compound, system, method, remark, "shortest ruthenium–oxygen distance, from the molecule to an inhibitor [Å]", elevation of the precursor's Ru above the highest non-hydrogen atom of the undisturbed layer [Å], Bader net charge of the adsorbate [e]
amorphous SiO₂ with 4.1 OH/nm², "RuO4 adsorbed on a full inhibitor layer of trimethoxy(phenyl)silane (bound by SiPh(OMe)3 + H* → SiC8H11O2* + CH4O; 2.1 per nm²), 1.45 nm² cell", r²SCAN+rVV10, one patch of a glass that a learned potential made; the slab has a lower form, 3.37, -1.2, -0.04